Simulation summary

monoclinic Fr5BrClI3 (space group Cm); hybrid DFT (HSE06); average bond length from Br to its 6 closest atoms: 3.788 Å; average bond length from Cl to its 6 closest atoms: 3.701 Å
rhombohedral CsICl6 (space group R-3m), neutral I vacancy, 32-atom supercell; DFT (PBEsol) (remark: doubtful: the cell's symmetry or starting geometry may have kept it from a lower structure); total magnetic moment per cell: 5 μ_B; maximum spin magnetic moment on a single atom: 0.731 μ_B
ScPtNiGa (space group P-6m2); DFT (PBEsol) (remark: without LO-TO splitting); highest phonon wavenumber at q = 0 (without LO–TO splitting): 263 1/cm
cubic rubidium zirconium bromide (Rb2ZrBr6) (space group Fm-3m), (111) surface plane, film thickness 6.1 Å; r2SCAN+rVV10; electron affinity χ: 3.42 eV
SrCaYO3 (space group C2/m); DFT (PBEsol); mean atomic volume: 14.5 Å^3/atom
trigonal Ti6CO2 (space group P-31m); r2SCAN+rVV10; DOS near E_F (about ±0.4 eV): 0.747 states/eV per atom
tetragonal intermetallic Sc5Ag4In(110) slab (space group P4/mmm), film thickness 9.6 Å; hybrid DFT (HSE06); DOS near E_F (about ±0.2 eV): 0.667 states/eV per atom
monoclinic AgBrCl (space group Cm), 2D slab, 1-layer slab; DFT (r2SCAN) (remark: doubtful); vacuum work function: 6.48 eV